{"formula": "reaction MoCp(CO)2* → Mo(CO)2* + (Cp)* on Mo(110) precovered with 11.4 O per nm²", "case": "1.75 nm² cell", "xc": "RPBE//rev-vdW-DF2", "remark": "the layer has a lower arrangement that the search missed; the barrier may be far too high, as the path may not begin at the reactant's lowest pose; the surface itself rearranges; the layer rearranges into a higher form than its reference, and a lower one may exist; the saddle is mainly another motion than the bond's breaking; the clean surface's cell may differ in width", "change in transition-state energy from the clean surface, with both energies relative to the gas [eV]": 2.76}
{"formula": "Si2Cl6* dissociation into SiCl2SiCl3* and Cl* on Si-terminated NiSi2(111) with 15.6 preadsorbed Ni atoms per nm²", "case": "1.15 nm² cell", "xc": "rev-vdW-DF2", "remark": "this method missed its lab check on clean surfaces' barriers; the saddle is mainly another motion than the bond's breaking; it binds differently on the clean surface", "change in transition-state energy from the clean surface, with both energies relative to the gas [eV]": -1.03}
{"formula": "reaction Rh(acac)(cod)* → Rh(CH3C(O)CHC(CH2)O)(cod)* + H* on Rh(211) precovered with 5.6 Al per nm²", "case": "1.78 nm² cell, acac: acetylacetonate, cod: 1,5-cyclooctadiene", "xc": "rev-vdW-DF2", "remark": "this method missed its lab check on clean surfaces' barriers; the clean surface was searched harder than the layer", "change in transition-state energy from the clean surface, with both energies relative to the gas [eV]": 0.44}
{"formula": "HCHO* → CH2* + O* on Ru(0001) at a MeCp precoverage of 1.9 nm⁻²", "case": "1.59 nm² cell", "xc": "optB88-vdW//rev-vdW-DF2", "remark": "the same calculation in rev-vdW-DF2 missed its lab check on clean surfaces' barriers; the clean surface's cell may differ in width", "change in transition-state energy from the clean surface, with both energies relative to the gas [eV]": -0.07}
{"formula": "surface reaction TiBr4(ad) → TiBr3(ad) + Br(ad) on the Si termination of C54-TiSi2(111) in the presence of 5.9 preadsorbed I atoms per nm²", "case": "1.36 nm² cell", "xc": "optB88-vdW//rev-vdW-DF2", "remark": "the same calculation in rev-vdW-DF2 missed its lab check on clean surfaces' barriers; the layer has a lower arrangement that the search missed; the layer rearranges into a higher form than its reference, and a lower one may exist; only an estimate, as no saddle converged; it binds differently on the clean surface", "change in transition-state energy from the clean surface, with both energies relative to the gas [eV]": 0.37}
{"formula": "surface reaction TiBr4* → TiBr3* + Br* on aluminum-terminated Al3Ti(110) precovered with 5.7 C2H5/nm²", "case": "1.4 nm² cell", "xc": "rev-vdW-DF2", "remark": "this method missed its lab check on clean surfaces' barriers; the barrier may be too high, as the path starts above the reactants' lowest state; the program warned about an electronic state; the layer rearranges into a higher form than its reference, and a lower one may exist; only an estimate, as no saddle converged; it binds differently on the clean surface; the clean surface's value is doubtful", "change in transition-state energy from the clean surface, with both energies relative to the gas [eV]": 2.84}
{"formula": "H elimination from adsorbed Si3H8 to adsorbed SiH3SiHSiH3 on Si-terminated IrSi(011) (lattice axes b < a < c) carrying 7.6 preadsorbed Si/nm²", "case": "1.57 nm² cell", "xc": "RPBE//rev-vdW-DF2", "remark": "it binds differently on the clean surface; the clean surface's value is doubtful", "change in transition-state energy from the clean surface, with both energies relative to the gas [eV]": 0.20}
{"formula": "AlI(ads) → Al(ads) + I(ads) on CoAl(110) (Al/Co termination) with 6.6 O nm⁻² preadsorbed", "case": "0.91 nm² cell", "xc": "rev-vdW-DF2", "remark": "this method missed its lab check on clean surfaces' barriers; the clean surface's value is doubtful", "change in transition-state energy from the clean surface, with both energies relative to the gas [eV]": -0.29}
{"formula": "reaction Co(acac)2* → Co(CH3C(O)CHC(CH2)O)(acac)* + H* on Co/Si-terminated CoSi(100) precovered with 6.4 Cl per nm²", "case": "1.56 nm² cell, acac: acetylacetonate", "xc": "RPBE//rev-vdW-DF2", "remark": "it binds differently on the clean surface", "change in transition-state energy from the clean surface, with both energies relative to the gas [eV]": 2.20}
{"formula": "reaction SiHCl3* → SiCl3* + H* on Si-terminated MnP-type RhSi(011) (axes b < a < c) precovered with 3.8 PF3 per nm²", "case": "1.58 nm² cell", "xc": "RPBE//rev-vdW-DF2", "remark": "it binds differently on the clean surface", "change in transition-state energy from the clean surface, with both energies relative to the gas [eV]": 1.06}
{"formula": "dissociation of adsorbed SiH2I2 into SiHI2* and H* on Si-terminated WSi2(112) (tetragonal phase) bearing 4.8 CH3 per nm²", "case": "1.24 nm² cell", "xc": "RPBE//rev-vdW-DF2", "remark": "the surface itself rearranges; the layer rearranges into a higher form than its reference, and a lower one may exist; it binds differently on the clean surface", "change in transition-state energy from the clean surface, with both energies relative to the gas [eV]": 1.81}
{"formula": "the reaction AlH3(N(CH3)3)* → AlH3* + N(CH3)3* on Al/Ir-terminated IrAl(110) precovered with 6.8 Cl per nm²", "case": "1.02 nm² cell", "xc": "optB88-vdW//rev-vdW-DF2", "remark": "the same calculation in rev-vdW-DF2 missed its lab check on clean surfaces' barriers", "change in transition-state energy from the clean surface, with both energies relative to the gas [eV]": 0.28}